Calculated properties

r2SCAN+rVV10 predicts that a loss peak (mostly the scissor of NH2 bonded to Si) in the infrared difference spectrum (after less before, reacting groups only, field normal to the surface, 20 cm-1 line width) of the step N-H* + HfCl4 → N-HfCl3* + HCl on Si(100)-(2×1), with one NH2 and one H on each dimer, and every NH2 on the same side of the row (1.2 nm² cell) (remark: the product may have lower forms) has a vibrational frequency in the harmonic approximation of 1568 cm-1.